{"formula": "Zn2VN3", "sg": "Cmc2_1", "case": "zinc-on-nitrogen antisite (Zn_N), Wyckoff site 4a, x = 0, y = 0.35, z = 0.85", "xc": "DD-RSH-CAM", "remark": "further charges may be stable", "(3+/2+) triple donor level above the valence band [eV]": 0.94, "(3+/2+) triple donor level below the conduction band [eV]": 1.82, "(2+/1+) double donor level above the valence band [eV]": 1.38, "(2+/1+) double donor level below the conduction band [eV]": 1.38}
{"formula": "ferroelectric orthorhombic hafnium oxide", "case": "strontium-zirconium pair (SrHf–ZrHf)", "xc": "PBE0", "pairing energy for Sr_Hf[0] + Zr_Hf[0] → (Sr_Hf-Zr_Hf)[0] (positive = bound) [eV]": 0.04, "pairing energy for Sr_Hf[2-] + Zr_Hf[0] → (Sr_Hf-Zr_Hf)[2-] (positive = bound) [eV]": 0.02}